Formula; Space group; System; measured; Functional; Result
SnLa3Se3; C2; -; -; DFT-r2SCAN; "ρ 6.42 g/cm3; E_compound − E_competing phases 21 meV/atom; cohesive energy per atom 5.17 eV atom⁻¹"
LaRh2Ge2; I4/mmm; -; -; DFT-r2SCAN; "ρ 8.71 g/cm3; E_compound − E_competing phases -49 meV/atom; cohesive energy per atom 5.47 eV atom⁻¹; DOS(EF) 0.49 per eV per atom"
PrPd8B; Cmmm; -; -; r²SCAN+rVV10; "ρ 10.66 g/cm3; E_compound − E_competing phases 89 meV/atom; DOS(EF) 0.43 per eV per atom"
TaHfLuO6; Imm2; -; -; DFT-r2SCAN; "ρ 10.73 g/cm3; E_compound − E_competing phases 162 meV/atom; cohesive energy per atom 7.42 eV atom⁻¹"
KZn4SbO7; P63mc; -; -; DFT-r2SCAN; "ρ 5.47 g/cm3; E_compound − E_competing phases -7 meV/atom; cohesive energy per atom 3.94 eV atom⁻¹"
Ta2CeCsO7; P4/mmm; -; -; DFT-r2SCAN; "ρ 7.20 g/cm3; E_compound − E_competing phases 10 meV/atom; cohesive energy per atom 6.86 eV atom⁻¹"
FeSrF4; I4/mcm; -; -; r²SCAN+U; "ρ 4.12 g/cm3; E_compound − E_competing phases 58 meV/atom"
AgKO; Cmcm; -; AgKO (tetragonal, I-4): density 4.04 g/cm³ (X-ray density); DFT-r2SCAN; "ρ 3.67 g/cm3; cohesive energy per atom 3.01 eV atom⁻¹"
CuLiO2; C2/m; -; -; DFT-PBEsol; ρ 4.57 g/cm3
AlRb3F6; I4/m; -; -; DFT-r2SCAN; "ρ 3.81 g/cm3; cohesive energy per atom 4.52 eV atom⁻¹"
MnLiO2; Cm; -; MnLiO2 (orthorhombic, Pmmn): density 4.2 g/cm³; r²SCAN+U+rVV10; "ρ 4.21 g/cm3; E_compound − E_competing phases 32 meV/atom"
BaRaBr4; P4/mmm; -; -; r²SCAN+rVV10; "ρ 4.86 g/cm3; E_compound − E_competing phases 24 meV/atom; cohesive energy per atom 4.15 eV atom⁻¹"
OsCdSrO5; C2/c; -; -; DFT-r2SCAN; "ρ 7.19 g/cm3; cohesive energy per atom 4.81 eV atom⁻¹"
Ca2ThI6; P3m1; -; -; r²SCAN+rVV10; "ρ 5.11 g/cm3; E_compound − E_competing phases 30 meV/atom; cohesive energy per atom 3.75 eV atom⁻¹"
EuTiNbO6; P212121; -; -; DFT-r2SCAN; "ρ 5.95 g/cm3; E_compound − E_competing phases 14 meV/atom; cohesive energy per atom 6.57 eV atom⁻¹"
CoAgK2F6; C2/m; -; -; r²SCAN+U; ρ 3.97 g/cm3
Ba2SiO4; Cmcm; -; Ba2SiO4 (Pnma): density 5.48 g/cm³ (Eu2+-activated phosphor); DFT-r2SCAN; "ρ 5.04 g/cm3; cohesive energy per atom 6.05 eV atom⁻¹"
NiTcP; Pnma; -; -; DFT-r2SCAN; "ρ 8.82 g/cm3; E_compound − E_competing phases 28 meV/atom; cohesive energy per atom 5.31 eV atom⁻¹; DOS(EF) 0.46 per eV per atom"
PdSb2; C2/m; no spin; PdSb2 (pyrite, Pa-3): density 8.625 g/cm³ (298 K); DFT-r2SCAN; "ρ 7.45 g/cm3; cohesive energy per atom 3.17 eV atom⁻¹; DOS(EF) 0.392 per eV per atom"
RuTcCrSc; F-43m; -; -; DFT-r2SCAN; "ρ 8.49 g/cm3; E_compound − E_competing phases 235 meV/atom; cohesive energy per atom 5.08 eV atom⁻¹; DOS(EF) 0.80 per eV per atom"
IrLaSe2S; Pnma; -; -; r²SCAN+rVV10; "ρ 8.19 g/cm3; E_compound − E_competing phases 35 meV/atom; cohesive energy per atom 5.46 eV atom⁻¹"
CuAg2NaF6; P21; -; -; DFT-r2SCAN; "ρ 5.33 g/cm3; E_compound − E_competing phases -1 meV/atom; cohesive energy per atom 3.41 eV atom⁻¹"
In3CsO5; Pnma; -; -; DFT-r2SCAN; "ρ 6.56 g/cm3; cohesive energy per atom 4.25 eV atom⁻¹"
RbEuC2O6; R-3; -; -; DFT-r2SCAN; "ρ 3.86 g/cm3; E_compound − E_competing phases 31 meV/atom; cohesive energy per atom 5.63 eV atom⁻¹"
CuBiSe2; Pnma; -; -; r²SCAN+D4; "ρ 7.24 g/cm3; E_compound − E_competing phases 25 meV/atom"
CoMnO3; R-3; -; -; r²SCAN+U; "ρ 5.55 g/cm3; E_compound − E_competing phases -26 meV/atom"
NaGd(SO4)2·H2O; P3221; -; -; r²SCAN+rVV10; "ρ 3.77 g/cm3; E_compound − E_competing phases -6 meV/atom; cohesive energy per atom 4.83 eV atom⁻¹"
Fe2CuNaS4; Pc; -; -; DFT-r2SCAN; "ρ 3.35 g/cm3; E_compound − E_competing phases 21 meV/atom; cohesive energy per atom 3.97 eV atom⁻¹"
Ni3La2O9; R-3m; -; -; r²SCAN+U; "ρ 5.81 g/cm3; E_compound − E_competing phases 198 meV/atom"
SbSeI; Pnma; -; density 5.88 g/cm³ (298 K, X-ray); DFT-r2SCAN; "ρ 5.03 g/cm3; E_compound − E_competing phases 13 meV/atom; cohesive energy per atom 2.46 eV atom⁻¹"
In2Pd3MgLi2; R3m; -; -; r²SCAN+rVV10; "ρ 7.52 g/cm3; E_compound − E_competing phases 52 meV/atom; cohesive energy per atom 3.51 eV atom⁻¹; DOS(EF) 0.30 per eV per atom"
Cl; Cmce; -; density 2.03 g/cm³ (solid, solid state), cohesive energy 1.4 eV per atom (solid); r²SCAN+rVV10; "ρ 2.30 g/cm3; E_compound − E_competing phases -207 meV/atom; cohesive energy per atom 1.52 eV atom⁻¹"